{"formula": "Ge (Fd-3m) with Al on 1.56% of the Ge sites (6.8×10²⁰ cm⁻³)", "case": "periodic array of neutral dopants, at the undoped r2SCAN lattice, no spin-orbit coupling, conduction band edge taken at L", "xc": "r2SCAN meta-GGA", "remark": "not checked against measurements", "shift with doping of the lowest-lying state of the split conduction band minimum (CBM) [eV]": 0.033, "spectral weight carried by the lowest level arising from the conduction-band-edge splitting [%]": 74, "E(2nd-lowest split CBM level, doped) − E_CBM(undoped) [eV]": 0.241, "unfolding weight of the second CBM sublevel in order of increasing energy [%]": 15}
{"formula": "the product complex of the gas-phase ligand exchange InF3 + Si2H6 → InHF2 + SiH3SiH2F", "case": "singlet", "xc": "ωB97X-D3(BJ)", "ΔS(298 K, 1 bar) relative to separated reactants [J/(mol K)]": -141.8, "total Hirshfeld charge of the reactant 1 fragment [e]": -0.14}